{"formula": "Pt2Pd2Se4Te3S", "case": "sheet", "xc": "MS2", "remark": "doubtful", "ionization potential (IP) [eV]": 5.4}
{"formula": "(001)-oriented beta-GaAlO3 surface", "case": "film 22.2 angstroms in thickness", "xc": "DFT-PBEsol", "ionization potential (IP) [eV]": 6.7}
{"formula": "Sn3S2Se4", "sg": "Cm", "case": "sheet, number of layers: 1", "xc": "r2SCAN+rVV10", "remark": "doubtful", "ionization potential (IP) [eV]": 6.3}
{"formula": "In2SeS", "sg": "R3m", "case": "sheet, number of layers: 3", "xc": "PBE+D3(BJ)", "remark": "doubtful", "ionization potential (IP) [eV]": 5.9}
{"formula": "zirconia (ZrO2)", "case": "(100) film, thickness: approx. 9 Å", "xc": "HSE06@PBE", "ionization potential (IP) [eV]": 6.3}
{"formula": "hafnium titanate (HfTiO4)", "sg": "C2/m", "case": "(100) surface plane, film 10.1 angstroms in thickness", "xc": "DFT-PBEsol", "ionization potential (IP) [eV]": 6.0}
{"formula": "(001)-oriented rock-salt aluminum nitride surface", "case": "film 12.2 angstroms in thickness", "xc": "DFT-r2SCAN", "ionization potential (IP) [eV]": 4.9, "experiment": "AlN (P63mc): ionisation energy 9.5 eV (air-exposed epitaxial film, unchanged after sputter and anneal, synchrotron ARUPS)"}
{"formula": "yttrium orthoaluminate (YAlO3)", "case": "(11-20) film, thickness ≈ 11 Å, Se substituted for the outermost O", "xc": "HSE06@PBE", "ionization potential (IP) [eV]": 7.6}
{"formula": "(10-10)-oriented Pb2SnSeTe2 surface", "sg": "P-3m1", "case": "film 7.8 angstroms in thickness", "xc": "DFT (LDA)", "ionization potential (IP) [eV]": 5.0}
{"formula": "Cd2ZnCl6", "sg": "C2/m", "case": "sheet, number of layers: 1", "xc": "PBE+D3(BJ)", "ionization potential (IP) [eV]": 7.9}
{"formula": "cesium hexachlorotitanate (Cs2TiCl6)", "sg": "Fm-3m", "case": "(111) surface plane, film 11.8 angstroms in thickness", "xc": "DFT-PBE", "ionization potential (IP) [eV]": 6.6}
{"formula": "Ba2CaF6", "sg": "P-3m1", "case": "(11-20) surface, 6.3 Å film", "xc": "WC", "ionization potential (IP) [eV]": 5.9}
{"formula": "(001)-oriented Mg2ZnO3 surface", "sg": "Immm", "case": "film 9.1 angstroms in thickness", "xc": "PBE+D3(BJ)", "ionization potential (IP) [eV]": 4.4}
{"formula": "WSSe", "case": "sheet", "xc": "MS2", "remark": "doubtful", "ionization potential (IP) [eV]": 5.2}
{"formula": "SnSiGe2", "sg": "I-42d", "case": "(110) surface, 8.3 Å film, hydrogen-capped", "xc": "HSE06@PBE", "ionization potential (IP) [eV]": 4.9}
{"formula": "(10-10)-oriented MgSn2Br6 surface", "sg": "P-31m", "case": "film 18.5 angstroms in thickness", "xc": "DFT-PBEsol", "ionization potential (IP) [eV]": 5.9}
{"formula": "(100)-oriented rutile germanium dioxide surface", "case": "film 17.7 angstroms in thickness", "xc": "DFT-r2SCAN", "ionization potential (IP) [eV]": 8.7}
{"formula": "Zn2PBr", "sg": "P3m1", "case": "sheet, number of layers: 1", "xc": "PBEsol+D3(BJ)", "remark": "doubtful", "ionization potential (IP) [eV]": 4.5}
{"formula": "PbBrI", "sg": "P3m1", "case": "sheet, 1 layer", "xc": "HSE06@PBE", "remark": "doubtful", "ionization potential (IP) [eV]": 7.1}
{"formula": "Al5As4Sb", "sg": "I-4m2", "case": "(100) surface, 4.1 Å film", "xc": "DFT-HSE06", "ionization potential (IP) [eV]": 5.5}
{"formula": "(010)-oriented In2GaAlSb4 surface", "sg": "Cm", "case": "film 4.5 angstroms in thickness", "xc": "DFT-r2SCAN", "ionization potential (IP) [eV]": 5.1}
{"formula": "(010)-oriented alpha-lead fluoride surface", "sg": "Pnma", "case": "film 7.7 angstroms in thickness", "xc": "DFT-r2SCAN", "ionization potential (IP) [eV]": 6.9}
{"formula": "(010)-oriented ZnSnAsP surface", "sg": "Cc", "case": "film 8.1 angstroms in thickness", "xc": "DFT-r2SCAN", "ionization potential (IP) [eV]": 5.2}
{"formula": "HfZrSe4", "sg": "C2/m", "case": "sheet, 3 layers", "xc": "PBE+D3(BJ)", "ionization potential (IP) [eV]": 5.5}
{"formula": "gadolinium orthogallate (GdGaO3)", "sg": "C2/m", "case": "(001) surface plane, film 11.6 angstroms in thickness", "xc": "DFT-PBEsol", "ionization potential (IP) [eV]": 6.5}
{"formula": "LiSi2N3", "sg": "Cmc21", "case": "(110) surface, 13.8 Å film", "xc": "DFT-PBE", "ionization potential (IP) [eV]": 5.5}
{"formula": "(010)-oriented Cd3S2Se surface", "sg": "Imm2", "case": "film 6.3 angstroms in thickness", "xc": "TPSS", "ionization potential (IP) [eV]": 5.6}
{"formula": "(110)-oriented chalcopyrite copper aluminum diselenide surface", "sg": "I-42d", "case": "film 3.9 angstroms in thickness", "xc": "HSE03", "ionization potential (IP) [eV]": 6.4}
{"formula": "InGaSSe", "sg": "R3m", "case": "sheet, number of layers: 1", "xc": "HSE06@PBE", "remark": "doubtful", "ionization potential (IP) [eV]": 6.9}
{"formula": "(11-20)-oriented CuPt-ordered Ga2PAs surface", "case": "film 5.9 angstroms in thickness", "xc": "DFT-r2SCAN", "ionization potential (IP) [eV]": 5.4}
{"formula": "(11-20)-oriented InGaAsSb surface", "sg": "R3m", "case": "film 4.4 angstroms in thickness", "xc": "DFT-PBE", "ionization potential (IP) [eV]": 5.0}
{"formula": "silica (SiO2)", "sg": "I41/amd", "case": "(100) surface plane, film 7.1 angstroms in thickness", "xc": "DFT-PBEsol", "ionization potential (IP) [eV]": 7.2, "experiment": "SiO2 (amorphous): ionisation energy 9.4 eV"}